A surface Ir atom (bonded to 9 Ir, and to Cl and W of the adsorbate; 1.2 Å below the adsorbate-free surface's top heavy atom) beside reacted WOCl4 (split into Cl3OW (on Ir and O) and Cl (on Ir)) on (2×2) phase of fcc-site O on Ir(111) at 1/4 ML coverage (coverage 0.98 per nm²) was studied in r2SCAN+rVV10 (remark: other products may be lower), where its shortest Ir–Ir bond equals 2.66 angstrom, its d_max(Ir–Ir) equals 2.82 angstrom, its Ir(surface)-Cl(adsorbate) bond distance equals 2.66 angstrom and its Ir(surface)-W(adsorbate) bond distance equals 3.20 angstrom.